Crystal, Symmetry, Theory, Remark, vt (polycrystal) [km s⁻¹], ΘD (elastic) [K]
Fe2BiSb3F16, Cm, PET-OMat-S (machine-learned potential), -, 1.828, 242.8
KRb2Ag3O6, "P2/m, no. 10", DFT-PBEsol, -, 2.043, 266.5
Cu3AgCd2Ge2Se4Te4, P1, PET-MAD-S 1.6+D3(BJ) (machine-learned potential), -, 1.773, 200.0
Fe8Pt2NiPd, C2/m, PET-OMat-S (machine-learned potential), -, 1.612, 232.3
Cd2Hg2ZnSe3S2, "Cm, no. 8", Stillinger-Weber (force field), -, 2.105, 237.5
Y8TeSeS8, P-1, MACE-MPA-0 (machine-learned potential), -, 2.736, 308.4
Pd3Tl2SeS, "R3m, no. 160", DFT (r2SCAN), -, 1.290, 157.8
Fr3Y2LuS6, C2/m, DFT (r2SCAN), -, 2.211, 236.4
V3SnGe5, "C2, no. 5", DFT (r2SCAN), -, 3.529, 468.2
Mn3IrRhSe8, "Cm, no. 8", MACE-MPA-0 (machine-learned potential), not the ground state, 1.536, 182.0
Mg2HfTi3O10, "Cm, no. 8", SevenNet-0 (machine-learned potential), -, 3.685, 534.5
VFe2SnPb2, "Amm2, no. 38", PET-OMat-S (machine-learned potential), -, 2.338, 283.9
NaAgZnSnS4, "I-4, no. 82", MACE-MPA-0+D3(BJ) (machine-learned potential), -, 1.690, 198.7
Hf2ZrPdNiCuAl3, Pm, PET-OMat-S (machine-learned potential), -, 2.524, 329.3
Au2AsPO8, "P-4, no. 81", MACE-MPA-0 (machine-learned potential), -, 2.239, 304.8
MnCo4Ga5, "P4/mmm, no. 123", DFT-PBEsol, -, 2.990, 438.2
Rb2CuAgZn2S4, "C2/m, no. 12", PET-MAD-S 1.6 (machine-learned potential), -, 1.502, 173.2
RhCu4Ag4, "I4/mmm, no. 139", DFT-PBEsol, -, 2.091, 290.9
Ni2BiSbAsP, "P2_1, no. 4", PET-OMat-S (machine-learned potential), -, 2.204, 278.8
Cd4Hg6Se4TeS5, "Pm, no. 6", Stillinger-Weber (force field), -, 1.894, 210.3
Ni5CuAu3, "Imm2, no. 44", EAM (force field), -, 1.615, 230.0
CaZrAsPO8, "Cm, no. 8", MACE-MPA-0 (machine-learned potential), -, 3.258, 442.1
LaCoBC, "P4/nmm, no. 129", DFT-PBEsol, -, 2.766, 390.5
YLuSc2InN5, "C2, no. 5", MACE-MPA-0 (machine-learned potential), -, 4.284, 603.4
SrCa3Au2O4Cl2, "Pm, no. 6", SevenNet-l3i5 (machine-learned potential), -, 1.901, 233.8
GdPd2SiGe, "Cmcm, no. 63", SevenNet-0 (machine-learned potential), -, 1.821, 233.0
BeZn2S3, "Imm2, no. 44", DFT-PBEsol, -, 3.365, 431.1
Rb4ZrTiSb4, "I222, no. 23", PET-OMat-S (machine-learned potential), -, 1.253, 119.3
HfZrNi3, "Cmc2_1, no. 36", PET-OMat-S (machine-learned potential), -, 2.093, 283.7
La4Pd3Rh, "Cm, no. 8", MACE-MPA-0 (machine-learned potential), -, 1.477, 168.6
BaSrCa2Te8, "P422, no. 89", PET-MAD-S 1.6 (machine-learned potential), -, 1.946, 198.2
Cd2Hg8Se3STe6, "Pm, no. 6", Stillinger-Weber (force field), -, 1.499, 159.3